Simulation summary

ωB97M-V/SMD//B3LYP-D4 predicts that the breaking of the Si-N bond by H2PO4⁻(aq) in SiN_x modeled as the cluster Si(NH2)F2-NHSiH3 (associative alternative to the lowest reaction path identified, at 1 M etchant with 3 more explicit waters) (remark: this method missed its lab check; the vibrations don't confirm a saddle; ωB97M-V's Si-N barriers are far below those from measured etch rates) has a Gibbs energy barrier at 25 °C (largest rise from the reactants or any minimum reached first) of 33.3 kJ/mol.
HSE gives the zirconium–oxygen complex (Zr_Hf–O_i) in monoclinic HfO2 (space group P2_1/c, #14) (charge -1, spin 1/2, about C1 symmetry, nucleus: O with 2 O at 2.03 to 2.31 Å, 2 Hf at 2.10 to 2.18 Å and 1 Zr at 2.35 Å, part of the defect and with the most spin) (remark: this charge is never the stable one) a principal ¹⁷O hyperfine value (smallest in size) of 39.5 MHz, a principal ¹⁷O hyperfine value (middle in size) of 40.5 MHz, a principal ¹⁷O hyperfine value (largest in size) of -250 MHz and a core-polarization part of the isotropic ¹⁷O hyperfine coupling of 84.2 MHz.
rev-vdW-DF2 gives the reaction CO* → C* + O* on Al/Co-terminated CoAl(110) precovered with 6.6 O per nm² (cell cross-section 0.91 nm^2) (remark: this method missed its lab check on clean surfaces' barriers; any barrier to entering the layer is left out) an energy of the transition state relative to the gas-phase reactant of -0.71 eV.
r2SCAN+rVV10 with HSE06 band edges gives La on Al's site in Al4Sb3As (space group P-43m) (an ordered alloy, with the pure elements as reservoirs) (remark: not converged with the cell's size; not checked against measurements) a formation energy with Fermi level in mid gap of -0.11 eV and a most stable charge with Fermi level in mid gap of 0.00 e.
HISS predicts that the germanium–vacancy complex (GeAl–VN) in AlN (overall spin moment 1 μB when the defect charge is -1, 0 μB when it is -2, metastable arrangement when it is -2) (remark: one charge is never the lowest (negative U); a lower electronic state was found; such values missed their lab check) has a vertical photoionization energy (electron release from charge -2) of 1.99 eV and a vertical emission energy if radiative (hole capture at charge -2) of 4.63 eV.
optB88-vdW//rev-vdW-DF2 gives θ-CuAl2(101), Al/Cu-terminated, covered by an atomic Cl adlayer (cell cross-section 1.41 nm^2) (remark: not checked against measurements) a mean formation energy per adsorbate (0.7 per nm², against Cl2(g)) of -2.45 eV, a mean formation energy per adsorbate (2.8 per nm², against Cl2(g)) of -2.42 eV, a mean formation energy per adsorbate (4.3 per nm², against Cl2(g)) of -2.40 eV and a mean formation energy per adsorbate (5.7 per nm², against Cl2(g)) of -2.34 eV.
HSE gives Zn_Hf near the a-HfO2/a-InGaZn4O7 interface (1.7 Å from interface 1 in a-HfO2, coordinated by 7 O) (remark: one site in one model) a net spin moment (charge state -2) of 0.00 μB, a length of the Zn atom's shortest bond, to O (charge state -2) of 1.955 Å and an intrinsic atomic orbital (IAO) charge of the Zn atom (charge state -2) of 1.50 e.
RPBE//rev-vdW-DF2 gives the surface reaction Al(CH3CH(CH2)CH3)2(ads) + RuF5(ads) → Al(CH3CH(CH2)CH3)2F(ads) + RuF4(ads) on Al-terminated RuAl(100) (remark: a lower minimum lies just before the saddle; only an estimate, as no saddle converged) an activation barrier from the separately adsorbed reactants of 0.22 eV.
HISS predicts that an O vacancy near the a-Al2O3/monolayer-WSe2 interface (within amorphous Al2O3 at 2.1 Å from interface 1, bonded neighbors of site: 3 Al, E_F − E_V(monolayer WSe2) = 0, vs. molecular O2) (remark: one site in one model; not checked against measurements) has a formation energy (charge +1) of 4.72 eV and a formation energy (charge 0) of 6.20 eV.
RPBE//rev-vdW-DF2 predicts that the reaction MoOCl3* → MoOCl2* + Cl* on Mo(110) precovered with 10.7 Si per nm² (1.12 nm² cell) (remark: the surface itself rearranges; the top lies below the separated reactants or products) has an activation barrier from the adsorbed reactant of -0.10 eV.
G₀W₀@r2SCAN + r2SCAN relaxation energies predicts that an interstitial palladium atom (Pd_i) in rhombohedral YOF (remark: a lower state may be missing; less sure for a partly filled d or f shell; the host's gap may be too narrow; not converged with the cell's size; not checked against measurements) has a transition level above valence band (+2/+1) of 2.36 eV and a transition level above valence band (+1/0) of 3.82 eV.
DD-RSH-CAM predicts that an interstitial gold atom (Au_i) in 3R-MoS2 (remark: a lower state may be missing; a further charge may be stable; this method missed its lab check) has a highest stable charge of 1 e and a lowest stable charge of 0.00 e.